First-principles data

| Compound | Space group | Case | Functional | Remark | Result |
|---|---|---|---|---|---|
| orthorhombic TiTaNbCo9 | Amm2 | - | SevenNet-0 (machine-learned potential) | - | lowest optical-branch frequency at the BZ center (negative for an imaginary mode) 71.63 1/cm |
| BeF2 | Ibam | - | PBE+D3(BJ) | - | lowest optical-branch frequency at the BZ center (negative for an imaginary mode) 99.84 1/cm |
| orthorhombic Ta2GaAl | Pmmm | - | SevenNet-0 (machine-learned potential) | doubtful: it relaxed to a cell whose proportions differ from the given one's by over 8% | lowest optical-branch frequency at the BZ center (negative for an imaginary mode) 46.85 1/cm |
| monoclinic Fe7Ni | C2/m | - | EAM (force field) | - | lowest optical-branch frequency at the BZ center (negative for an imaginary mode) 63.15 1/cm |
| tetragonal KSrBr3 | P4/mbm | - | PET-OMAD-S (machine-learned potential) | - | lowest optical-branch frequency at the BZ center (negative for an imaginary mode) -39.27 1/cm |
| orthorhombic Nb2WMoS8 | Pmm2 | - | PBE+D3(BJ) | - | lowest optical-branch frequency at the BZ center (negative for an imaginary mode) 26.64 1/cm |
| antifluorite Li2Te | Fm-3m | at 4 GPa | PBEsol | - | lowest optical-branch frequency at the BZ center (negative for an imaginary mode) 317.4 1/cm; direction-averaged optical dielectric constant 5.266; static refractive index n(0) averaged over directions 2.295; birefringence Δn (n_e − n_o) 0.000 |
| AlNbO4 | Pnc2 | -2.25% biaxial strain in the (100) plane, other dimensions held | PBEsol | - | lowest optical-branch frequency at the BZ center (negative for an imaginary mode) 132.8 1/cm |